DFT results

crystal & case & functional & remark & result \\
\hline
bare β-Ga2O3(010) & ordered monolayer of the phosphonic acid C4H11O3P (R-PO(OH)2 → RPO3H* + H*, R = butyl, H* on a surface anion), 4.37 molecules per nm², 3 per cell & BEEF-vdW on rev-vdW-DF2 geometries & this kind of calculation missed its lab check; such changes were mostly too negative; protons moved, so the layer isn't quite the equation's product & change in work function on coating (the step in the vacuum level, with no band bending) -1.10 eV \\
ferroelectric orthorhombic HfO₂ & W substitutional on Hf, total spin moment of 1 μB in the -3 charge state and 0 μB in the -4 charge state & r²SCAN & such values missed their lab check & relaxation energy (charge -3, from the geometry of charge -4) 1.12 eV; Huang Rhys factor (charge -3, from the geometry of charge -4) 52; effective phonon energy (charge -3, along the -3/-4 configuration coordinate) 17 meV; relaxation energy (charge -4, from the geometry of charge -3) 0.87 eV; Huang Rhys factor (charge -4, from the geometry of charge -3) 42; effective phonon energy (charge -4, along the -3/-4 configuration coordinate) 15 meV \\
lone Ta ad-atom on Rh(110) & - & transition-state theory on PBEsol & the same calculation in r2SCAN+rVV10 missed its lab check on barriers; the adatom is metastable, as it's lower once it enters or rearranges the surface; the prefactor is assumed, and may be tenfold off & rate per path of exchange with a surface atom (25 °C) 400000 s⁻¹; rate per path of exchange with a surface atom (100 °C) 8.4e+06 s⁻¹; rate per path of exchange with a surface atom (250 °C) 2.7e+08 s⁻¹; rate per path of exchange with a surface atom (400 °C) 1.9e+09 s⁻¹ \\
β-phase ZrF₄(100) with a single added ZrF₄ unit & reaction Zr* + 4 F* + 2 CH3OH(g) → ZrF2(OCH3)2(g) + 2 HF(g) at the added Zr atom (originally bonded to 6 F), cell area 1.54 nm² & RPBE//r2SCAN+rVV10 & r2SCAN+rVV10 missed its lab check on which materials etch & overall reaction energy per atom removed 0.72 eV \\
Ga-Zn-O in the amorphous phase (Ga:Zn at. ratio 1:2) & Zn atom (bonded to 3 O and 2 H; to 4 O without the defect; 1.70 Å from the defect) at an O vacancy holding two H (charge 0; as two H on metals; the missing O was bonded to 2 Ga and 1 Zn; nearest metals Zn at 1.7 Å, Ga at 2.3 Å, Ga at 2.3 Å, Zn at 3.4 Å and Ga at 3.4 Å) & r²SCAN & not checked against measurements; a learned potential made the glass; with the core hole its sign may differ & initial-state Zn 1s binding-energy shift (relative to its element's mean in the defect-free film) 1.19 eV; initial-state Zn 1s binding-energy shift (relative to the same atom without the defect) 0.83 eV \\
hydroxylated hexagonal La₂O₃(0001) with a surface OH concentration of 10.0 × 10¹⁴ cm⁻² & Zr atom (in C6H17N2OZr; bonded to 2 N and O, and to 2 O of the surface) of the adsorbed product of the step O-Zr(NEtMe)3* + H2O → O-Zr(NEtMe)2(OH)* + HNEtMe (earlier: Zr(NEtMe)4 binds at O-H and loses NEtMe as HNEtMe), at a coverage of 0.83/nm² & PBEsol ΔSCF on r2SCAN+rVV10 geometries & its lab check passed, but had no case like this; one of several forms of this termination; the surface is metastable, as it has a lower form; its calibration, in a metal, may not carry over; the product may have lower forms; a little less sure, as it converged slowly; less sure for a transition metal in a compound & core-level Zr 3d5/2 binding energy (from the vacuum level of the adsorbate-free surface, calibrated to one measured line) 184.08 eV \\
tantalum at the coincidence-lattice interface of iridium (111) with the aluminum-terminated (0001) face of α-phase Al₂O₃ & area per solute 0.77 nm², supercell with 3:1 surface cells, rotation angle 30°, in-plane strains in Al₂O₃ of -1.1% and -1.1% & RPBE & the same calculation in r2SCAN missed its lab check; an idealized interface, with no sites tried inside the Al2O3; the cell's two interfaces act on each other across the thin layer & Rice-Wang change in the work of separation per solute atom (negative if embrittling) (solute on the Ir fracture surface) 0.06 eV \\
amorphous 1:2:1 indium-gallium-zinc oxide & Ga atom (neighbours O at 1.82, 1.87 and 1.89 Å; H at 1.58 Å; nearest metal Zn at 2.86 Å; 1.58 Å from the defect) at an O vacancy with one H 2.0 Å away (charge 0; as H on metal; the missing O was bonded to 2 Ga and 1 Zn; the metals nearest to the vacant site are Ga at 1.6 Å, Zn at 2.1 Å, Ga at 2.3 Å, Ga at 3.1 Å and Zn at 3.1 Å) & HSE06 on r2SCAN geometries & a learned potential made the glass; this form is never the stable one in HSE06 & net s spin on the atom (in its PAW sphere) 0.003 electrons; net p spin on the atom (in its PAW sphere) 0.008 electrons; net d spin on the atom (in its PAW sphere) 0.001 electrons \\